Calculated properties

When a substitutional Ag impurity (Ag_{Ge}) in diamond-cubic germanium (M_tot = 0 μ_B at q = +1, M_tot = 1 μ_B at q = 0) is calculated with DD-r2SCAN (remark: the spin is unsure; depends on the cell's size), the (+1/0) thermodynamic transition level above the valence band edge is 0.08 eV and the donor ionization energy (+1/0) is 0.62 eV. When Ge (Fd-3m) is measured, the defect level above the valence band is 0.035 eV (for Ag, donor, +/0, substitutional, DLTS) and the defect level above the valence band is 0.035 eV (for Ag, donor, +/0, DLTS).
We ran ωB97X-D3(BJ) on the product adduct in the gas-phase ligand-exchange reaction of NbI5 with Al(CH3)3 to give Nb(CH3)I4 and Al(CH3)2I (multiplicity = 1) and found that its distance between the Al and I atoms that become bonded in the reaction is 2.64 Å and its bond order (Mayer) of the Al–I bond formed on going from reactants to products is 0.60.
We ran optB88-vdW//rev-vdW-DF2 on Cu(111) bearing a layer of Cu adatoms (in-plane cell area 0.9 nm²) (remark: not checked against measurements; lies above a mixture of thinner and denser layers in rev-vdW-DF2) and found that its E_f per adsorbate at 20.0 nm⁻² (average, referenced to bulk Cu) is 0.20 eV.
When the gas-phase dissociative ionization e⁻ + GaMe(iPr) → GaMe + iPr⁺ + 2 e⁻ is calculated with r2SCAN-D4//ωB97X-D3(BJ) (remark: not checked against measurements), the Eth (thermochemical, 0 K) is 8.43 eV.
When the gas-phase reaction HF + cyclo[NHSiH2NHSiH2] → NH2SiH2NHSiH2F (second reactant: a molecular model of a silazane ring of two Si; surface modeled: silicon nitride) is calculated with transition-state theory with Eckart tunneling on r2SCAN-D4//ωB97X-D3(BJ) (remark: not checked against measurements; a structure keeps a stray imaginary mode), the log₁₀ of the rate coefficient in cm³ molecule⁻¹ s⁻¹ at 100 °C in the high-pressure limit is -15.9, the log₁₀ of the rate coefficient in cm³ molecule⁻¹ s⁻¹ at 200 °C in the high-pressure limit is -15.3, the log₁₀ of the rate coefficient in cm³ molecule⁻¹ s⁻¹ at 300 °C in the high-pressure limit is -14.9 and the log₁₀ of the rate coefficient in cm³ molecule⁻¹ s⁻¹ at 400 °C in the high-pressure limit is -14.6.
When the 55.9° [110] (-1 1 11)/(-7 7 5) asymmetric tilt grain boundary in CsCl-type RuAl is calculated with r²SCAN, the Vxs/A is 0.28 Å, the nearest-neighbor Al-Al distance (shortest) is 2.48 Å, the nearest-neighbor Al-Ru distance (shortest) is 2.30 Å and the nearest-neighbor Ru-Ru distance (shortest) is 2.62 Å.
When niobium trialuminide [I4/mmm, No. 139] (D0_22 structure, 0.2 at.% excess Nb) is calculated with r2SCAN + dilute-defect thermodynamics (remark: this method missed its lab check on diffusion in compounds; uses lower magnetic states in which it wasn't relaxed), the Q_eff ∥ c (300 °C, Nb antisite-vacancy pair, formation + migration) is 2.94 eV.
When the oxidation of the Si–C bond in low-k OSG (modeled as a Si(OSiH3)3-CH3 cluster) by H2O2 in water (3 more waters included explicitly, 1 mol dm⁻³ etchant, oxidation proceeds stepwise) is calculated with r2SCAN-D4/SMD//B3LYP-D4 (remark: this method missed its lab check; the change with temperature is unreliable), the log10 k (Eyring, per bond, k in s⁻¹, 80 °C, 1 M etchant) is -7.0.